Computed values

Formula, Space group, System, Functional, Remark, Result
SnC8Si, P1, P1 order with 60% unlike pairs, r2SCAN, doubtful: it includes the strain energy of another functional's geometry, formation energy 0.80 eV/atom
cubic calcium zirconate, Pm3̄m, -, PBEsol, -, calculated smallest direct gap 3.568 eV
MgSnCS, R3m, -, PET-MAD-S 1.6 (machine-learned potential), -, volume 20.5 Å³/atom
LiCaP, P-62m, -, PBEsol, doubtful, static dielectric constant 16.1